Simulation summary

With harmonic transition-state theory on r2SCAN+rVV10//rev-vdW-DF2, we obtain for the dissociation of adsorbed NH3 into adsorbed NH2 and H on Ru(0001) at an EtCp precoverage of 1.3 nm⁻² (1.59 nm² cell) (remark: the same calculation in rev-vdW-DF2 missed its lab check on clean surfaces' barriers; any barrier to entering the layer is left out) a log10 of the reaction probability per collision from the gas (300 °C, if the layer doesn't block it) of -3.4.
Calculations on the etch step (*Si)3Si• + COF2(g) → (*Si)3SiF + COF(g) (the dangling bond taking F from COF2) on Si(111), with one F on each top Si atom (1.15 nm² cell) with transition-state theory on RPBE//r2SCAN+rVV10 (remark: r2SCAN+rVV10 missed its lab check on barriers; semilocal DFT tends to lower or remove radicals' barriers) yield a log10 of the rate of crossing the barrier in s⁻¹ (from the gas at 1 Torr, per free site, 25 °C) of -15.3, a log10 of the rate of crossing the barrier in s⁻¹ (from the gas at 1 Torr, per free site, 250 °C) of -7.4 and a log10 of the rate of crossing the barrier in s⁻¹ (from the gas at 1 Torr, per free site, 600 °C) of -2.9.
With r2SCAN ΔSCF on r2SCAN+rVV10 geometries, we obtain for a Mg atom (bonded to 7 C, and to O of the surface) of intact adsorbed MgCp2 on α-cristobalite SiO2(101) surface with 4.9 single silanol groups per nm² (coverage 0.61 per nm²) (remark: not checked against measurements; partly dissociated, with a bond stretched by over 18%) a core-level Mg 2p3/2 binding-energy shift (relative to Mg bonded to 10 C in gaseous MgCp2) of -0.26 eV, an initial-state part of the Mg 2p3/2 shift (relative to Mg bonded to 10 C in gaseous MgCp2) of 0.43 eV and a final-state (screening) part of the Mg 2p3/2 shift (relative to Mg bonded to 10 C in gaseous MgCp2) of -0.69 eV.
Calculations on monoclinic HfO2 (P21/c) (clamped to the polar phase's (111) plane at +1% biaxial strain, in its own lowest orientation) with LDA (remark: not checked against measurements) yield a mean static permittivity (at fixed strain) of 18.4, a static permittivity normal to the film (at fixed strain, with its long axis at about 55° to the film's normal, its twofold axis at about 55° to the film's normal and the normal within its obtuse angle) of 19.5, a mean optical permittivity of 5.17, a lowest principal static permittivity (at fixed strain) of 15.8, a middle principal static permittivity (at fixed strain) of 19.1 and a highest principal static permittivity (at fixed strain) of 20.3.
With r²SCAN, we obtain for a Zn atom (bonded to 4 O; 2.45 Å from the defect) at interstitial H (charge +1; as a hydroxyl; nearest metals Zn at 2.5 Å, In at 2.7 Å, Ga at 3.2 Å, Ga at 3.4 Å and Zn at 3.5 Å) in a-InGaZnO4 (low density, 5.24 g/cc) (remark: not checked against measurements; a learned potential made the glass; without the cell's charged background, about 0.2 eV higher per unit of positive charge; with the core hole its sign may differ) an initial-state Zn 1s binding-energy shift (relative to its element's mean in the defect-free film) of 0.13 eV and an initial-state Zn 1s binding-energy shift (relative to the same atom without the defect) of 0.08 eV.
With r2SCAN ΔSCF on r2SCAN+rVV10 geometries, we obtain for an Al atom (bonded to 3 C, and to O of the surface) of intact adsorbed AlMe3 on Mo(110), with half a layer of O in threefold hollows (2×1) (coverage 0.89 per nm²) (remark: its lab check passed, but had no case like this; its calibration, in a metal, may not carry over; at best metastable, as a reacted form is lower) a core-level Al 2p3/2 binding energy (from the Fermi level, calibrated to one measured line) of 72.84 eV.